Sr2Ca2SbBiO in No. 107, [001] axis strained uniaxially by -2% by r²SCAN+D4+SOC => elastic strain energy 2.863 meV per atom, σ (uniaxial, tension positive) -1.685 GPa
Heusler MnCo2Ge, -3% biaxial strain parallel to (001) by PET-OMat-S (machine-learned potential) => elastic strain energy 14.69 meV per atom, half-trace of the in-plane stress tensor (compression negative) -6.215 GPa
Cd5Hg3S8 in No. 156, -2% biaxial strain parallel to (0001) by PBEsol => elastic strain energy 5.964 meV per atom, half-trace of the in-plane stress tensor (compression negative) -1.925 GPa
Ba2SrH3O3Br3 in R3, +2% uniaxial strain along [11-20], other dimensions held by PBEsol => elastic strain energy 1.628 meV per atom, σ (uniaxial, tension positive) 1.258 GPa
ScAg3As2O8 in No. 12, +3% strain along [010], no Poisson relaxation by MACE-MPA-0 (machine-learned potential) => elastic strain energy 4.818 meV per atom, σ (uniaxial, tension positive) 3.524 GPa
Bi2O2Se in No. 139, [100] axis strained uniaxially by -0.5% by PBEsol => elastic strain energy 0.173 meV per atom, σ (uniaxial, tension positive) -0.609 GPa
Sn2PbSi in No. 122, [110] axis strained uniaxially by -1% by MACE-MPA-0 (machine-learned potential) => elastic strain energy 0.225 meV per atom, σ (uniaxial, tension positive) -0.220 GPa
CdZn3O4 in No. 115, +1% strain along [001], no Poisson relaxation by r²SCAN => elastic strain energy 0.656 meV per atom, σ (uniaxial, tension positive) 1.637 GPa
Cs3Au2I in No. 71, [001] axis strained uniaxially by -1% by PBEsol => elastic strain energy 0.111 meV per atom, σ (uniaxial, tension positive) -0.072 GPa
CsKAgSb in No. 11, (001) in-plane biaxial strain of -3.6%, no out-of-plane cell relaxation by r²SCAN+D3(BJ)+SOC => elastic strain energy 13.59 meV per atom, half-trace of the in-plane stress tensor (compression negative) -1.805 GPa
Be4SO3 in No. 38, +1% biaxial strain parallel to (001) by PBEsol => elastic strain energy 1.763 meV per atom, half-trace of the in-plane stress tensor (compression negative) 3.154 GPa
RbO2Cl in No. 63, +0.5% biaxial strain parallel to (001) by r²SCAN => elastic strain energy 0.126 meV per atom, half-trace of the in-plane stress tensor (compression negative) 0.202 GPa